Computed values

H2* + F* → HF* + H* on Rh(111); rev-vdW-DF2 (remark: not checked against measurements); ΔE_rxn (species adsorbed separately) -0.36 eV
AlN, Mg–vacancy pair moving on the Al sublattice, path: the lowest for long-range travel within one plane, charge -4; GGA-PBEsol (remark: the pair may not be bound; a rival form or path lies close; not checked against measurements); activation volume for migration (positive when the barrier increases with pressure) -2.0 Å³; slope of migration energy vs. tensile biaxial strain in the (001) plane 83 meV/%; min. dE_m/dε over orientations (uniaxial stress ∥ [100], tensile ε > 0) -34 meV/%; largest (most positive) strain coefficient of the migration energy among orientations, under uniaxial tension along [100] 122 meV/%
amorphous InGaZnO4 of low density (5.24 g/cm³), Ga atom (bonded to 4 O at 1.82 to 1.87 Å) (the lower in coupling of 2 such), defect-free, quenched sample 8; HSE06 on r2SCAN geometries (remark: such values missed their lab check; a learned potential made the glass); NQCC C_Q for Ga-71 -14.1 MHz
B33 ZrNi (space group Cmcm), r2SCAN structure, axes a < c < b; PBEsol + Boltzmann transport with a constant mean free path (remark: not checked against measurements; the lattice has imaginary phonons at 295 K in one or more functionals); transverse orbital magnetoresistance Δρ/ρ at Bλ = 100 T nm (averaged over three axes) 1.1 %; transverse orbital magnetoresistance Δρ/ρ at Bλ = 1000 T nm (averaged over three axes) 32 %; longitudinal orbital magnetoresistance Δρ/ρ at Bℓ = 100 T nm, averaged over three axes 0.56 %; longitudinal orbital magnetoresistance Δρ/ρ at Bℓ = 1000 T nm, averaged over three axes 14 %
Al(CH3CH(CH2)CH3)3 adsorbed on Al-terminated θ-CuAl2(001) precovered with 1.6 acac per nm², 1.83 nm² cell, acac: acetylacetonate; RPBE//rev-vdW-DF2 (remark: the same calculation in rev-vdW-DF2 missed its lab check on clean surfaces); ΔE_ads (negative for stable adsorption) 1.74 eV
extra Cu atom in amorphous phosphosilicate with eight Si per P, lowest-energy site per supercell, averaged over supercells; HSE06 on r2SCAN geometries (remark: not checked against measurements; the glass is a bond-switching model); double donor level (+2/+1) above E_v 1.19 eV; transition level (+1/−1) above E_v 4.60 eV
fluorinated monoclinic HfO2(-111), with 18.3 F per nm², etch step *HfF4 + HCl(g) → *HfF4-Cl + H (on 1 O) (HCl splitting its H-Cl bond), at a site where one Hf atom starts bonded to O at 1.96, O at 1.98, O at 2.22, F at 2.01, F at 2.05, F at 2.14, F at 2.34 Å, 1.31 nm² cell; r2SCAN+rVV10 (remark: not checked against measurements; the surface is metastable, as it has a lower form); adsorption energy before reaction (negative if bound) -0.40 eV; reaction energy relative to the separated reactants 0.64 eV
dehydrated amorphous SiO2 with strained, exposed Si sites and 1.4 free OH/nm², Si atom (in C3H9Si; bonded to 3 C, and to O of the surface) of reacted SiHMe3 (split into C3H9Si (on O) and H (on Si)), surface coverage 0.69 nm⁻²; PBEsol ΔSCF on r2SCAN+rVV10 geometries (remark: its lab check passed, but had no case like this; one small patch, and a learned potential made the glass; the surface is metastable, as it has a lower form; other products may be lower); Si 2p3/2 BE (vs. E_vac of the adsorbate-free surface, one-point calibration to experiment) 106.50 eV; Si 2p3/2 BE shift from the substrate signal -2.07 eV